With LDA, we obtain for a neutral Te-on-Pb antisite in Pb2CdSe2Te (P-3m1) (24-atom cell) a theoretical widest gap near the Fermi level of 0.265 eV and a theoretical gap between filled and empty levels of 0.265 eV.
With r²SCAN, we obtain for a Zr$_{Y}$ center in HfSc$_4$Y (Amm2) (1 of 6 replaced) a substitution energy of -0.11 eV.
Calculations on 1T-chromium disulfide with r²SCAN+D3(BJ) yield a lattice constant a of 3.066 Å, a density of 3.999 g/cm³, a mean distance to the nearest neighbour of 2.288 Å and a mean distance from Cr to its 6 nearest neighbours of 2.288 Å.
With r²SCAN+rVV10, we obtain for a CGe$_2$Si$_2$(010) slab (Cm) (7.2 Å thick film) an electron affinity of 4.80 eV.
With r²SCAN+rVV10, we obtain for a neutral Sc$_{Se}$ center in SSc$_5$Se$_4$ (I4/m) (30-atom cell, μ$_i$ = μ$_i$(pure element)) a defect formation energy of 6.44 eV.
Calculations on TlInSe (C2/m) with r²SCAN yield a volume of 30.5 Å³ per atom.
With GGA-PBEsol, we obtain for a neutral V$_{Pd}$ center in ClF$_3$K$_2$Pd (Amm2) (simulation box of 28 atoms) a net spin moment of the cell of 0.000 μB and a largest spin moment on one atom of 0.496 μB.
With r²SCAN, we obtain for a neutral V$_{In}$ center (6-fold site) in Ga$_3$In$_3$S$_8$ (Imm2) (simulation box of 28 atoms) a mean outward shift of the defect site's first shell of neighbours of -0.060 Å and a largest shift of a host atom of 0.813 Å.
Calculations on a neutral Al$_{Ni}$ center in Al$_6$CuNi$_2$Pt$_3$ (Cmmm) (simulation box of 24 atoms) with vdW-DF3-opt1 yield a density of states within about 0.4 eV of the Fermi level of 0.285 states/eV per atom.
Calculations on NiPd$_2$ (C2/m) with TASK yield a theoretical band gap of 0.00 eV.
With PBEsol+SOC, we obtain for a Ba$_{Ti}$ center in γ-titanium aluminide (1 of 16 replaced) a density of states within about 0.4 eV of the Fermi level of 0.912 states/eV per atom.
Calculations on a neutral Cu$_{Sn}$ center in CuNi$_2$Sn (P4/mmm) (32-atom cell, μ$_i$ = μ$_i$(pure element)) with HSE06 (remark: doubtful: it includes the strain energy of another functional's geometry) yield a defect formation energy of 0.86 eV.
With GGA-PBEsol, we obtain for Co$_3$CrTa$_2$ (R$\bar{3}$m) a density of states within about 0.4 eV of the Fermi level of 1.259 states/eV per atom.
Calculations on Co$_5$Mn$_4$Ni (P4/mmm) with GGA-PBEsol yield a lattice constant a of 2.803 Å, a lattice constant c of 13.93 Å, a density of 8.696 g/cm³, a mean distance to the nearest neighbour of 2.414 Å and a mean distance from Ni to its 8 nearest neighbours of 2.430 Å.
Calculations on a neutral V$_{Nb}$ center in F$_6$FeNb (Fm$\bar{3}$m) (32-atom cell, μ$_i$ = μ$_i$(pure element)) with r²SCAN+rVV10 yield a defect formation energy of 5.94 eV.
With HSE03, we obtain for a Ni$_4$Pd(110) slab (I4/m) (8.0 Å thick film) (remark: doubtful: it includes the strain energy of another functional's geometry) a surface energy of 1.58 J/m².
With rVV10, we obtain for Ag$_6$Al$_5$Cu$_3$Sn (Fmm2) a volume of 17.0 Å³ per atom.
Calculations on a Bi$_{Zr}$ center (site 2 of 2) in CaN$_6$Sc$_2$Zr$_3$ (P$\bar{1}$) (1 of 9 replaced) with vdW-DF2 yield a density of states within about 0.4 eV of the Fermi level of 0.201 states/eV per atom.
With r²SCAN, we obtain for an Au$_2$CuSc$_3$Zn$_3$(10$\bar{1}$0) slab (P$\bar{6}$2m) (12.2 Å thick film) a surface energy of 1.60 J/m².
Calculations on S substituting for N (site 4 of 6) in ScGa2Al3N6 (P3m1) (1 in 18) with LDA yield a net spin moment of the cell of 0.920 μB and a largest spin moment on one atom of 0.101 μB.
With MS-PBEl, we obtain for GaIrTiZn (F$\bar{4}$3m) (remark: doubtful: it includes the strain energy of another functional's geometry) an energy of formation of -0.55 eV per atom.
With r²SCAN, we obtain for the (001) surface of TiV (P4/nmm) (12.9 Å film) a mean distance to the nearest neighbour of 2.611 Å, a distance between the film's outermost nuclei of 10.93 Å and a shortest distance between two atoms of 2.553 Å.
With PBEsol+SOC, we obtain for an AgO$_6$V$_2$(100) slab (P$\bar{1}$) (10.4 Å thick film) (remark: doubtful) a surface energy of 0.40 J/m².
With HISS, we obtain for a neutral Cu$_{i}$ center in LaMnO$_6$Sb (P312) (simulation box of 27 atoms) (remark: doubtful: the run may have ended in a false, metastable or unconverged electronic or spin state) a theoretical widest gap near the Fermi level of 1.971 eV, a theoretical gap between filled and empty levels of 1.971 eV, a net spin moment of the cell of 8 μB and a largest spin moment on one atom of 2.815 μB.
With GGA-PBEsol, we obtain for a neutral V$_{O}$ center (4-fold site) in BaMnO$_8$S$_2$ (R$\bar{3}$) (36-atom cell, μ$_i$ = μ$_i$(pure element)) a defect formation energy of 2.99 eV.
With HSE06, we obtain for a (100) slab of ordered Rb0.5Li0.5Cl (Cmcm) (film 6.1 angstroms in thickness) a surface energy of 0.24 J/m².
Calculations on the (10-10) surface of PtNi5 (P-3m1) (6.6 Å film) with GGA-PBEsol yield a density of states within about 0.2 eV of the Fermi level of 1.730 states/eV per atom, a spin polarisation near the Fermi level of -71.90 % and a largest spin moment on one atom of 0.802 μB.
Calculations on a Sn$_{Bi}$ center in BiIn$_2$Pt$_9$ (P4/mmm) (1 of 4 replaced) with HSE06 yield a substitution energy of -1.37 eV.
Calculations on NbO$_5$Ta (Pmc2$_1$) with HSE06 (remark: doubtful: it includes the strain energy of another functional's geometry) yield an energy of mixing from Ta2O5 and Nb2O5 in the Pbam structure of 1.597 meV/atom.
Calculations on a Ga$_{Si}$ center in monoclinic strontium orthosilicate (1 of 4 replaced) with PBEsol+D3 (remark: doubtful: it includes the strain energy of another functional's geometry) yield a substitution energy of 5.76 eV.
Calculations on a neutral Os$_{i}$ center in O$_3$OsPb (I4$_1$/amd) (40-atom cell, μ$_i$ = μ$_i$(pure element)) with PET-MAD-S 1.6 (machine-learned potential) yield a defect formation energy of 4.69 eV.
With r²SCAN+D3(BJ), we obtain for P substituting for S (site 2 of 2) in In7GaSe6S2 (Pm) (1 in 4) a lattice constant a of 6.895 Å, a lattice constant b of 3.975 Å, a lattice constant c of 16.46 Å, a mean distance from the doped site to its 3 nearest neighbours of 2.495 Å and a change in volume per atom of -0.240 %.